Computed values

| Formula | Space group | System | Theory | Remark | Surface energy σ [J m-2] |
|---|---|---|---|---|---|
| (010) Sn1 Zr1 surface | Cmcm | - | r2SCAN | - | 0.9 |
| (211) Fe8 Sc3 Ta1 surface | P-4m2 | - | r2SCAN | - | 2.3 |
| (112) Be2 P4 Si1 Sn1 surface | I-4 | - | r2SCAN | may be polar | 1.2 |
| (112) Ba3 O9 Ru1 Sn2 surface | P4/mmm | - | r2SCAN | - | 1.2 |
| (001) C2 Sm2 W1 surface | P4$_{2}$/mnm | - | r2SCAN | - | 1.3 |
| (010) K3 O5 V1 surface | Cm | - | r2SCAN | - | 0.4 |
| (01-1) Gd16 O37 Si8 surface | P1 | - | r2SCAN | - | 1.0 |
| (111) Ga1 Rh2 Zn1 surface | Fm-3m | - | r2SCAN | - | 2.2 |
| (10-14) Ac1 Ra1 S2 surface | R-3m | - | r2SCAN | - | 0.5 |
| (11-1) Ca7 Nb2 O12 surface | P2/c | - | r2SCAN | - | 1.0 |
| beta-HfMo2O8 | C2/c | (110) surface | r2SCAN | - | 0.6 |
| (051) Al1 Cu3 Ho3 Si2 surface | Amm2 | - | r2SCAN | - | 1.6 |
| (011) Li1 O3 Sb1 surface | Pnna | - | r2SCAN+rVV10 | - | 1.3 |
| (110) C7 Sc6 Ta2 surface | Fm-3m | - | LDA | - | 2.2 |
| (112) Nb1 P1 surface | I4$_{1}$md | - | r2SCAN | - | 2.2 |
| (001) Ba1 Ca2 O7 Ru2 surface | P4$_{2}$/mnm | - | r2SCAN+rVV10 | - | 1.1 |
| (111) B3 Co1 W1 surface | Cmcm | spin-unpolarized | r2SCAN | - | 1.5 |
| (11-1) F1 I13 Nb6 surface | Cc | - | r2SCAN+rVV10 | - | 0.2 |
| (0001) Al3 Bi3 S13 W2 surface | P312 | - | r2SCAN+rVV10 | - | 0.1 |
| (001) Au1 Hf1 surface | P4/nmm | - | r2SCAN | - | 1.5 |
| Li7AgGa8Te16 | P-4 | (112) surface | r2SCAN | - | 0.4 |
| Mg2Co5SiB2 | P4/mbm | (311) surface, no spin | r2SCAN | - | 2.5 |
| SnGe25Si14 | P-4 | (311) surface | r2SCAN | may be polar | 1.3 |
| Ca2AuAs | P21/m | (100) surface | r2SCAN | - | 0.6 |